Computed values

We ran r2SCAN on Ga₃Al₂P₃Sb₂ (space group Cm, #8) and found that its a-axis lattice constant is 7.010 Å, its cell length b is 4.064 Å, its lattice parameter c is 16.79 Å, its crystal density is 4.202 g/cc, its mean nearest-neighbor separation is 2.434 Å and its mean Ga–neighbor distance (4 nearest neighbors) is 2.479 Å.

When a Br_S center (site 1 of 2) in ordered CdS₀.₅Se₀.₅ (space group P1̄, #2) (1 in 9) is calculated with PBEsol, the a-axis lattice constant is 3.913 Å, the cell length b is 7.838 Å, the lattice parameter c is 8.771 Å, the ⟨dNN⟩ (dopant site, 6-fold coordination) is 2.916 Å and the per-atom volume change ΔV/V0 is 1.289 %.

We ran r2SCAN on Sr₂Au₃Ag (space group Cm, #8) and found that its a-axis lattice constant is 11.15 Å, its cell length b is 4.761 Å, its lattice parameter c is 7.591 Å, its crystal density is 9.742 g/cc, its mean nearest-neighbor separation is 2.937 Å and its β angle of the conventional unit cell is 132.3 °.

When a Cd_Zn center (site 1 of 2) in Sr₂Zn₂As₃ (space group C2/m, #12) (1 in 12) is calculated with r2SCAN, the a-axis lattice constant is 16.32 Å, the cell length b is 4.300 Å, the lattice parameter c is 12.01 Å, the ⟨dNN⟩ (dopant site, 4-fold coordination) is 2.699 Å and the per-atom volume change ΔV/V0 is 0.876 %.

When Hf₂Sn (space group I4/mcm, #140) is calculated with r2SCAN, the a-axis lattice constant is 6.873 Å, the lattice parameter c is 5.585 Å, the crystal density is 11.98 g/cc, the mean nearest-neighbor separation is 2.866 Å and the minimum distance between any two atoms is 2.792 Å.

We ran r2SCAN on As substituting for Se (site 1 of 2) in Zn5SSe2Te2 (space group Cm) (1 in 6) and found that its a-axis lattice constant is 13.62 Å, its cell length b is 4.053 Å, its lattice parameter c is 10.05 Å, its ⟨dNN⟩ (dopant site, 4-fold coordination) is 2.393 Å and its per-atom volume change ΔV/V0 is -0.318 %.

When Ag substituting for Bi in GeBi2Te4 (space group R-3m) (1 in 8) is calculated with r2SCAN+rVV10, the a-axis lattice constant is 4.288 Å, the lattice parameter c is 41.22 Å, the ⟨dNN⟩ (dopant site, 6-fold coordination) is 3.040 Å and the per-atom volume change ΔV/V0 is -3.896 %.

We ran r2SCAN on a Cd_Cu center (site 3 of 3) in Cu₅Si₂S₇ (space group P1, #1) (1 in 10) and found that its a-axis lattice constant is 5.314 Å, its cell length b is 6.395 Å, its lattice parameter c is 8.211 Å, its ⟨dNN⟩ (dopant site, 4-fold coordination) is 2.504 Å and its per-atom volume change ΔV/V0 is 2.789 %.

When Li₂ThBr₆ (space group P3̄1m, #162) is calculated with r2SCAN+D3(BJ), the a-axis lattice constant is 6.930 Å, the lattice parameter c is 6.357 Å, the crystal density is 4.555 g/cc, the mean nearest-neighbor separation is 2.769 Å and the mean interlayer distance is 6.357 Å.

We ran r2SCAN on a Zn_Si center in YCuSi (space group P6₃/mmc, #194) (1 in 8) and found that its a-axis lattice constant is 4.119 Å, its lattice parameter c is 7.626 Å, its ⟨dNN⟩ (dopant site, 3-fold coordination) is 2.435 Å and its per-atom volume change ΔV/V0 is 0.309 %.

When an Al_Fe center in FeNi₆Ag (space group P4/mmm, #123) (1 in 4) is calculated with PBEsol, the a-axis lattice constant is 3.563 Å, the lattice parameter c is 7.114 Å, the ⟨dNN⟩ (dopant site, 12-fold coordination) is 2.486 Å and the per-atom volume change ΔV/V0 is 0.326 %.

When a (112̄0) thin film of ordered Sc₂In₀.₅Al₀.₅ (about 7 Å thick) is calculated with PBEsol, the a-axis lattice constant is 6.153 Å, the cell length b is 8.523 Å, the mean nearest-neighbor separation is 2.908 Å and the thickness t measured between outermost atomic centres is 5.158 Å.

When SrAlP2O8 (space group C2/m) is calculated with r2SCAN, the a-axis lattice constant is 7.995 Å, the cell length b is 5.094 Å, the lattice parameter c is 7.282 Å, the crystal density is 3.415 g/cc, the mean nearest-neighbor separation is 1.640 Å and the mean Al–neighbor distance (6 nearest neighbors) is 1.874 Å.

We ran r2SCAN on delafossite ScCuO₂ (space group R3̄m, #166) and found that its a-axis lattice constant is 3.224 Å and its lattice parameter c is 17.10 Å. In the lab, ScCuO2 (R-3m) shows a = 3.22, c = 17.099 Å (delafossite).

We ran PBEsol on a C_B center in IrNi₂InB (space group P2/m, #10) (1 in 6) and found that its a-axis lattice constant is 3.926 Å, its cell length b is 3.926 Å, its lattice parameter c is 4.038 Å, its ⟨dNN⟩ (dopant site, 6-fold coordination) is 1.943 Å and its per-atom volume change ΔV/V0 is -0.311 %.

When a F_S center (6-fold site) in V₃S₄ (space group P6₃/m, #176) (1 in 16) is calculated with r2SCAN, the a-axis lattice constant is 9.075 Å, the lattice parameter c is 3.217 Å, the ⟨dNN⟩ (dopant site, 6-fold coordination) is 2.528 Å and the per-atom volume change ΔV/V0 is -0.808 %.

When Ga substituting for Cu in Cu3N (space group Pm-3m) (1 in 24) is calculated with r2SCAN, the a-axis lattice constant is 3.791 Å, the ⟨dNN⟩ (dopant site, 2-fold coordination) is 2.584 Å and the per-atom volume change ΔV/V0 is 0.181 %.

We ran r2SCAN+D3(BJ) on ordered PtSe₁.₆Te₀.₄ (space group P3̄m1, #164) and found that its a-axis lattice constant is 3.801 Å and its lattice parameter c is 25.78 Å.

When InBiSe₂ (space group R3m, #160) is calculated with r2SCAN, the a-axis lattice constant is 4.190 Å and the lattice parameter c is 23.88 Å.

We ran HSE06+D3 on Ca₂In₂S₅ (space group P3̄m1, #164) and found that its a-axis lattice constant is 4.015 Å, its lattice parameter c is 16.26 Å, its crystal density is 3.438 g/cc, its mean nearest-neighbor separation is 2.544 Å and its mean interlayer distance is 16.26 Å.

When Mg₃Pd₃Ga₂ (space group Cmcm, #63) is calculated with r2SCAN, the a-axis lattice constant is 4.183 Å, the cell length b is 9.937 Å, the lattice parameter c is 13.11 Å, the crystal density is 6.480 g/cc, the mean nearest-neighbor separation is 2.591 Å and the minimum distance between any two atoms is 2.507 Å.

We ran r2SCAN on Ag substituting for Cd (site 2 of 3) in Cd5SSe4 (space group I-4m2) (1 in 15) and found that its a-axis lattice constant is 4.271 Å, its lattice parameter c is 30.63 Å, its ⟨dNN⟩ (dopant site, 4-fold coordination) is 2.619 Å and its per-atom volume change ΔV/V0 is -0.607 %.

When Mg substituting for Ni in gamma′-Ni3Al (space group Pm-3m) (1 in 24) is calculated with PBEsol, the a-axis lattice constant is 3.540 Å, the ⟨dNN⟩ (dopant site, 12-fold coordination) is 2.558 Å and the per-atom volume change ΔV/V0 is 1.736 %.

We ran r2SCAN+D3(BJ) on a P_Se center (site 2 of 4) in TaPt₃Se₈ (space group P3̄m1, #164) (1 in 24) and found that its a-axis lattice constant is 3.671 Å, its lattice parameter c is 21.96 Å, its ⟨dNN⟩ (dopant site, 3-fold coordination) is 2.368 Å and its per-atom volume change ΔV/V0 is -2.501 %.

We ran r2SCAN on ordered Cd₀.₅Hg₀.₅Te (space group P3m1, #156) and found that its a-axis lattice constant is 4.637 Å and its lattice parameter c is 7.605 Å.

When LaGaSe2 (space group Pm) is calculated with HSE06, the a-axis lattice constant is 4.212 Å, the cell length b is 4.261 Å, the lattice parameter c is 5.869 Å and the β angle of the conventional unit cell is 109.9 °.

We ran r2SCAN on Ru3As2 (space group P-3m1) and found that its a-axis lattice constant is 3.959 Å, its lattice parameter c is 5.631 Å, its crystal density is 9.845 g/cc, its mean nearest-neighbor separation is 2.420 Å and its mean Ru–neighbor distance (4 nearest neighbors) is 2.467 Å.

When Cs₂CaCd₂Te₄ (space group C2/m, #12) is calculated with HSE06, the a-axis lattice constant is 17.59 Å, the cell length b is 4.662 Å and the lattice parameter c is 9.018 Å.

When V substituting for Zr in Zr2PdAl3 (space group R-3m) (1 in 8) is calculated with r2SCAN, the a-axis lattice constant is 5.336 Å, the lattice parameter c is 12.49 Å, the ⟨dNN⟩ (dopant site, 16-fold coordination) is 3.097 Å and the per-atom volume change ΔV/V0 is -1.312 %.

We ran PBEsol on MnNi₂ (space group I4₁/amd, #141) and found that its a-axis lattice constant is 3.502 Å, its lattice parameter c is 21.55 Å, its crystal density is 8.662 g/cc, its mean nearest-neighbor separation is 2.462 Å and its minimum distance between any two atoms is 2.455 Å.

When a Pt_Sn center in RuSn₂ (space group I4/mcm, #140) (1 in 16) is calculated with r2SCAN, the a-axis lattice constant is 6.335 Å, the lattice parameter c is 5.780 Å, the ⟨dNN⟩ (dopant site, 15-fold coordination) is 3.182 Å and the per-atom volume change ΔV/V0 is -1.276 %.

We ran r2SCAN on Zr₂AgSe₄ (space group I4₁/amd, #141) and found that its a-axis lattice constant is 7.919 Å and its lattice parameter c is 11.24 Å.